DFT results

Task: estimate the HSE06 ΔSCF on r2SCAN geometries result for a substitutional Bi dopant adjacent to a substitutional In dopant in diamond cubic Si (charge 0, atom: Bi with 3 Si at 2.60 Å and 1 In at 2.79 Å, part of the defect) (remark: such values missed their lab check, which had only other elements; one k-point can split like atoms by about 0.3 eV; the frozen core may make Bi's shifts too large).
Answer: Bi 4f core-level binding energy shift relative to substitutional Bi on the Si site in charge state +1 -0.69 eV